Simulation summary

formula	symmetry	system	theory	remark	energy of formation [eV]
Sc4AuSe3	P2/c, #13	neutral gold vacancy (V_{Au}), 32-atom supercell, referenced to the pure elements	PET-OMat-S (machine-learned potential)	-	1.92
BaIr2B2	I4/mmm, #139	neutral barium vacancy (V_{Ba}), 25-atom supercell, referenced to the pure elements	BLYP	doubtful: it includes the strain energy of another functional's geometry	2.00
CoGa2Al6	P31m	neutral Ga vacancy, 54-atom cell, from the pure elements	AM05	doubtful: it includes the strain energy of another functional's geometry	1.67
Zr5C4N	C2/m, #12	neutral zirconium vacancy (V_{Zr}) (site 1 of 3), 30-atom supercell, referenced to the pure elements	r2SCAN	-	9.50
ZrI2Cl	Amm2, #38	neutral antisite iodine on the chlorine sublattice (I_{Cl}), 32-atom supercell, referenced to the pure elements	LDA	doubtful: it includes the strain energy of another functional's geometry	0.73
Ta3Si5C8	Pm	neutral C vacancy (site 8 of 8), 32-atom cell, from the pure elements	r2SCAN	-	1.06
Ta2Co3Au2	R-3m, #166	neutral cobalt interstitial (Co_{i}), 28-atom supercell, referenced to the pure elements	PBEsol	doubtful	0.39
LaAg2Zn	R-3m, #166	neutral antisite silver on the zinc sublattice (Ag_{Zn}), 32-atom supercell, referenced to the pure elements	vdW-DF-cx	doubtful: it includes the strain energy of another functional's geometry	0.15
RuPdGa2	Fm-3m, #225	neutral antisite gallium on the ruthenium sublattice (Ga_{Ru}), 32-atom supercell, referenced to the pure elements	r2SCAN	-	1.73
InGaAl2N4	I-4	neutral In-on-Ga antisite, 32-atom cell, from the pure elements	WC	doubtful: it includes the strain energy of another functional's geometry	1.50
TaVSi2As2	P4mm, #99	neutral silicon vacancy (Vac_{Si}), 24-atom supercell, referenced to the pure elements	r2SCAN	-	1.96
LiTcF6	Fm-3m	neutral Tc vacancy, 32-atom cell, from the pure elements	r2SCAN-L	-	16.38
In6GaPAs6	R3m, #160	neutral oxygen at an interstitial site (O_{i}), 42-atom supercell, referenced to the pure elements	LDA	doubtful: it includes the strain energy of another functional's geometry	-1.09
YCu3O4	Pm-3n, #223	neutral yttrium vacancy (V_{Y}), 32-atom supercell, referenced to the pure elements	LDA	doubtful: it includes the strain energy of another functional's geometry	8.34
Ru6CoAg	P4/mmm, #123	neutral cobalt vacancy (V_{Co}), 32-atom supercell, referenced to the pure elements	MACE-MPA-0 (machine-learned potential)	-	2.54
ordered Ta2.5Nb1.5CN	P3m1, #156	neutral niobium vacancy (V_{Nb}) (site 2 of 3), 48-atom supercell, referenced to the pure elements	PET-OMat-S (machine-learned potential)	-	2.25